{"formula": "WSiC2", "sg": "R3m", "xc": "PBEsol", "DOS near E_F (about ±0.4 eV) [states/eV per atom]": 0.418}
{"formula": "YWN3", "sg": "Cmcm", "xc": "HSE06", "mean atomic volume [Å³/atom]": 13.5}
{"formula": "AuAg2GeSe4", "sg": "I-4", "case": "Li_Ag defect (site 2 of 2), on 1 of 8 sublattice sites", "xc": "AM05", "DOS near E_F (about ±0.4 eV) [states/eV per atom]": 0.502}
{"formula": "CaMg4Au2", "sg": "P4_2/mnm", "case": "(001) face, film 4.4 angstroms in thickness", "xc": "r2SCAN", "remark": "doubtful", "work function Φ [eV]": 3.53}
{"formula": "Zr4Mn", "sg": "I4/m", "case": "(100) face, film 11.7 angstroms in thickness", "xc": "r2SCAN", "surface energy γ [J m-2]": 2.00}
{"formula": "Ra2Si", "sg": "Fm-3m", "case": "(110) face, film 11.4 angstroms in thickness", "xc": "HSE12s", "remark": "doubtful: the gap is so narrow that the bands may be crossed or inverted", "theoretical E_g (direct) [eV]": 0.221}
{"formula": "ordered Mg2PdGa0.5Al0.5", "sg": "P-6m2", "case": "(11-20) face, film 4.4 angstroms in thickness", "xc": "PBEsol", "remark": "doubtful", "DOS near E_F (about ±0.2 eV) [states/eV per atom]": 0.723}
{"formula": "CoAg", "sg": "P-3m1", "xc": "PBEsol+DMFT", "largest lasting magnetic moment of any d shell in the paramagnetic regime [μB]": 1.537, "max. d-shell μ_inst [μB]": 1.846}
{"formula": "Sc2IrInO8", "sg": "Cmmm", "case": "In_Sc[0] defect, 24-atom simulation cell", "xc": "PBEsol", "DOS near E_F (about ±0.4 eV) [states/eV per atom]": 0.443}
{"formula": "Zr5Ge3", "sg": "P6_3/mcm", "case": "Ta_Zr defect (15-fold site), on 1 of 20 sublattice sites", "xc": "HISS", "DOS near E_F (about ±0.4 eV) [states/eV per atom]": 0.396}
{"formula": "Cu2ZnSiSSe3", "sg": "Cm", "case": "(010) face, film 11.5 angstroms in thickness", "xc": "HSE06", "theoretical E_g (direct) [eV]": 2.199}
{"formula": "HfTaGe", "sg": "P4/nmm", "case": "(001) surface, 7.4 Å film", "xc": "r2SCAN", "work function Φ [eV]": 3.03}
{"formula": "Au6Ag5Sn", "case": "(010) slab, ~9 Å thick ({11-20} of the parent hexagonal lattice), outermost Ag replaced by Pd", "xc": "HSE06", "work function Φ [eV]": 4.88}
{"formula": "MgPb3SnS5", "sg": "R3m", "case": "(11-20) face, film 6.1 angstroms in thickness", "xc": "BLYP", "remark": "doubtful: it includes the strain energy of another functional's geometry", "surface energy γ [J m-2]": 0.38}
{"formula": "CuAl4", "sg": "R-3m", "case": "(10-11) face, film 12.1 angstroms in thickness", "xc": "HISS", "theoretical VBM–CBM gap [eV]": 0.00}
{"formula": "Mo", "sg": "Im-3m", "xc": "HISS", "DOS near E_F (about ±0.4 eV) [states/eV per atom]": 0.432}